{"compound": "RaBr4", "space_group": "P-1", "method": "r²SCAN", "hole effective mass (harmonic mean over directions) [m_e]": 1.673}
{"compound": "tetragonal Ba₂F₆Mg", "space_group": "I4/mmm", "method": "HSE12s+SOC", "remark": "doubtful", "hole effective mass (harmonic mean over directions) [m_e]": 2.460}
{"compound": "monoclinic Cs₂SSeTe", "space_group": "Cc", "method": "r²SCAN", "hole effective mass (harmonic mean over directions) [m_e]": 2.442, "energy relative to the composition-weighted average of Cs₂SeS₂ and Cs₂SeTe₂ in their Cmc21 forms [meV atom⁻¹]": 20.14}
{"compound": "monoclinic ordered Hf₀.₆Ti₀.₄S₂", "space_group": "C2/m", "method": "r2SCAN+D3(BJ)", "hole effective mass (harmonic mean over directions) [m_e]": 0.695}
{"compound": "CrPS3Te", "space_group": "C2/m", "system": "sheet, 1 layer", "method": "mTASK", "hole effective mass (harmonic mean over directions) [m_e]": 1.905, "highest spin magnetic moment among all atomic sites [μB]": 3.448}
{"compound": "RbNaCdO2", "space_group": "C2/c", "method": "LDA", "hole effective mass (harmonic mean over directions) [m_e]": 1.028}
{"compound": "monoclinic AlGaPSb", "space_group": "Cm", "method": "GGA-PBEsol", "remark": "doubtful: the gap is so narrow that the bands may be inverted", "hole effective mass (harmonic mean over directions) [m_e]": 0.207}
{"compound": "orthorhombic AsAu₂RbS₄", "space_group": "I222", "method": "PBEsol+D3", "hole effective mass (harmonic mean over directions) [m_e]": 0.835}